Simulation summary

low-density amorphous InGaZnO4 (5.24 g/cm³), O atom (bonded to 3 In and 1 Ga; 3.31 Å from the defect) at interstitial H (charge +1; as a hydroxyl; nearest metals In at 2.4 Å, In at 2.6 Å, Ga at 2.9 Å, Ga at 3.0 Å and Zn at 3.2 Å) / r²SCAN (remark: such values missed their lab check; a learned potential made the glass; the sign means little, as η is near 1) / C_Q(¹⁷O): 2.71 MHz / asymmetry parameter η of the electric field gradient tensor: 0.92